Simulation summary

Task: estimate the DFT-r2SCAN result for Si: the Si(001) surface with 1 C, 1 Ge and 1 H added, structure 01dade.
Answer: energy from the start -0.45 eV

Task: estimate the PBEsol result for HfO2: monoclinic HfO2 with 1 N, 1 Si and 1 H added, and 1 O removed, in charge state +2, structure e8befc.
Answer: energy from the start -1.56 eV

Task: estimate the PBEsol result for MoSe2: monolayer MoSe2 with 1 Mo, 1 Ti and 1 H added, structure b09f53.
Answer: energy from the start -1.58 eV

Q: What does DFT-r2SCAN give for Al2O3: α-Al2O3 with 2 N added and 1 O removed, in charge state −2, structure 3e4474?
A: The energy from the start is -0.11 eV.

Task: estimate the PBEsol result for the defect complex in AlN formed by adding 1 B, 1 Sc and 1 H and removing 2 Al (q = −1, structure 09539b).
Answer: energy from the start -2.12 eV

Q: What does PBEsol give for SiC: 4H-SiC with 3 H added and 1 Si removed, in charge state +1, structure 67870a?
A: The energy from the start is -2.31 eV.

Task: estimate the DFT-r2SCAN result for SiO2: α-quartz with 1 N and 3 H added, in charge state +1, structure 71cc8b.
Answer: energy from the start -1.05 eV

Q: What does PBEsol give for Cu: the Cu(100) surface with 1 O and 1 H added, structure 2df38b?
A: The energy from the start is -0.68 eV.

Task: estimate the PBEsol result for MgO: MgO with 1 C and 2 H added, and 1 Mg removed, in charge state +2, structure 1e536a.
Answer: energy from the start -5.38 eV

Task: estimate the DFT-r2SCAN result for GaN: GaN with 1 C added and 2 N removed, in charge state −1, structure 9bb07c.
Answer: energy from the start -5.00 eV

Q: What does PBEsol give for Ru: the Ru(0001) surface with 1 O and 2 H added, structure 32d49c?
A: The energy from the start is -1.33 eV.